## rutile tin dioxide, nitrogen substituting for oxygen adjacent to zinc substituting for tin, charge -2, spin 1/2, about C2v symmetry, nucleus: O with 2 Sn at 1.98 to 2.00 Å and 1 Zn at 2.14 Å, 2.95 Å from the atom with the most spin, mean of 4 alike
HSE06 results
¹⁷O A$_{iso}$: -0.88 MHz
anisotropic part b of the ¹⁷O hyperfine interaction (A∥ = a$_{iso}$ + 2b): -1.30 MHz
spin density integrated over the atom's Voronoi cell: 0.005 electrons
integrated p spin density inside the atomic PAW sphere: 0.005 electrons

## tetragonal hafnium silicate (space group No. 141), lanthanum substituting for hafnium adjacent to lanthanum substituting for hafnium, charge 0, spin 1, about C1 symmetry, nucleus: O with 1 Si at 1.65 Å and 2 Hf at 2.17 to 2.29 Å, 2.26 Å from the atom with the most spin
DD-PBE0 on HSE06 geometries results
remark: the defect's images may have set the spin's place
¹⁷O A$_{iso}$: -26.2 MHz
anisotropic part b of the ¹⁷O hyperfine interaction (A∥ = a$_{iso}$ + 2b): -26.8 MHz
C$_Q$(¹⁷O): 3.96 MHz
spin density integrated over the atom's Voronoi cell: 0.318 electrons

## monoclinic hafnium oxide, tin substituting for hafnium adjacent to yttrium substituting for hafnium, charge +1, spin 1, about C1 symmetry, nucleus: O with 3 Hf at 2.03 to 2.16 Å, 2.76 Å from the atom with the most spin
PBEsol on HSE06 geometries results
¹⁷O A$_{iso}$: -2.35 MHz
anisotropic part b of the ¹⁷O hyperfine interaction (A∥ = a$_{iso}$ + 2b): -6.14 MHz
C$_Q$(¹⁷O): -1.24 MHz
spin density integrated over the atom's Voronoi cell: 0.078 electrons

## HZO (space group No. 7), tungsten substituting for hafnium, polar orthorhombic phase, Hf and Zr in alternate (001) planes, charge -2, spin 1, about C1 symmetry, nucleus: O with 2 Zr at 2.12 to 2.24 Å, 1 W at 2.18 Å and 1 Hf at 2.24 Å, 2.18 Å from the atom with the most spin
PBEsol on HSE06 geometries results
remark: this charge is never the stable one
¹⁷O A$_{iso}$: -3.31 MHz
anisotropic part b of the ¹⁷O hyperfine interaction (A∥ = a$_{iso}$ + 2b): 2.32 MHz
spin density integrated over the atom's Voronoi cell: 0.082 electrons